Simulation summary

[r2SCAN] TaLuN₃ (Pbam): formation energy from the elements = -1.39 eV per atom
[r2SCAN] BiInK₂ (Ibca): formation energy from the elements = -0.38 eV per atom
[r2SCAN] LaYCrN4 (Cmcm): formation energy from the elements = -1.30 eV per atom
[HSE06] CdV2O4 (I41/a): formation energy from the elements = -2.32 eV per atom
[r2SCAN] CuPd₅Eu₂ (P4/mmm): formation energy from the elements = -0.51 eV per atom
[r2SCAN+U] TcMoCl₇ (C2/m): formation energy from the elements = -1.11 eV per atom
[r2SCAN+rVV10] Mg₃PN (R-3c): formation energy from the elements = -0.93 eV per atom
[rev-vdW-DF2] PtBr₂ (C2/m): formation energy from the elements = -0.13 eV per atom; vs measured: PtBr2 (phase not stated): formation enthalpy -82 kJ/mol (298 K)